At the DSH level, strontium lanthanum tin oxide (SrLa₂SnO₆) (space group R-3, no. 148) (constrained to the CaLa₂SnO₆ lattice) shows a calculated minimum direct band gap of 7.498 eV.

At the DFT (LDA) level, nickel gallium phosphide (Ni₅GaP) (space group P4/mmm, no. 123) (ε_biax = -1% in the (100) plane) shows a density of electronic states g(E) within roughly 0.2 eV on either side of the Fermi level of 0.169 states/eV per atom, an E(ε) − E(0) of 2.445 meV atom⁻¹ and a mean biaxial stress (tension positive) of -3.645 GPa.

At the DD-RSH-CAM level, Mg₈SeTe₇ (space group Fmm2, no. 42) (ε_biax = -0.75% in the (100) plane) shows a calculated band-gap energy of 3.55 eV.

According to DFT-PBEsol, Al₄GaN₂P₄Sb (space group Cm, no. 8) has a hole effective mass (harmonic mean over directions) of 0.735 m_0, a Hill shear modulus of 42.54 GPa, a Hill-averaged Young's modulus of 110.9 GPa, a Poisson's ratio (Hill) of 0.303 and a vL (polycrystal) of 6.546 km/s.

According to DFT-r2SCAN, cubic perovskite strontium metasilicate (biaxially strained by -1.5% in the (001) plane, cell otherwise fixed) has an electron effective mass m* of 0.35 m_0.

According to TM, Al₃AsN₂ (space group I-4m2, no. 119) (ε_biax = -0.75% in the (001) plane) has a density of electronic states g(E) within roughly 0.2 eV on either side of the Fermi level of 0.101 states/eV per atom, an E(ε) − E(0) of 0.434 meV atom⁻¹ and a mean biaxial stress (tension positive) of -0.486 GPa.

At the DFT-PBEsol level, Ru2PtAl3 (space group P4/mmm) (at 5 GPa) shows a V/N of 13.2 Å³/atom.

At the DFT-r2SCAN level, BaIrCu2 (space group R-3m) (on the lattice of BaNiCu2) shows a bulk modulus B0 of 97 GPa.

At the PET-OMat-S (machine-learned potential) level, Sc3CoAg2 (space group P4/mmm) shows a V/N of 18.6 Å³/atom.

According to DFT-r2SCAN, As₃CrMoP (space group Cm, no. 8) (constrained to the WMoPAs₃ lattice) has a density of electronic states g(E) within roughly 0.2 eV on either side of the Fermi level of 0.349 states/eV per atom.

According to DFT-PBEsol, MgMnPd₆ intermetallic (space group I4mm, no. 107) has a net magnetic moment μ of 0.57 μB/atom.

At the MS-PBEl level, MgHf4N5 (space group Immm) (on the lattice of MgTi4N5) shows a calculated band-gap energy of 0.00 eV.

According to PET-MAD-S 1.6 (machine-learned potential), B₃GaN₂P₂ (space group Pm, no. 6) has a lowest optical phonon frequency at Γ (imaginary shown as negative) of 58.15 1/cm.

According to HSE06+D3(BJ), InBi4Se7 (space group P-3m1) (+1% biaxial strain in the (0001) plane) (remark: doubtful: the average over energy may be far from the value at the Fermi level itself, and can even change the other way) has a density of electronic states g(E) within roughly 0.4 eV on either side of the Fermi level of 0.234 states/eV per atom.

According to WC, FeSn₂ (iron distannide) (space group I4/mcm, no. 140) (applied [100]–[001] shear of +1.5%) has a density of electronic states g(E) within roughly 0.2 eV on either side of the Fermi level of 0.553 states/eV per atom, a spin polarisation in the vicinity of the Fermi level of -23.04 % and a highest spin magnetic moment among all atomic sites of 1.695 μB. As measured, unstrained FeSn2 (C16 (CuAl2 type), I4/mcm) has an ordered moment of 1.64 μB (for Fe, 5 K).

At the DFT-PBEsol level, Co₃NiCu₂ intermetallic (space group P4mm, no. 99) (biaxially strained by +1% in the (001) plane, cell otherwise fixed) shows a net magnetic moment μ of 0.90 μB/atom.